CsV$_{3}$O$_{8}$ (caesium trivanadate) [P2$_{1}$/m]
functional: r2SCAN+U
density: 3.88 g/cm³
energy above competing phases: -14 meV/atom

BeO (beryllia) [P6$_{3}$mc]
functional: r²SCAN
density: 3.04 g/cm³
energy above competing phases: -2960 meV/atom
cohesive energy: 6.29 eV/atom
observed: BeO (hexagonal, P63mc): cohesive energy 6.0403 eV per atom (0 K); BeO (wurtzite, P63mc): density 3.01 g/cm³ (X-ray density)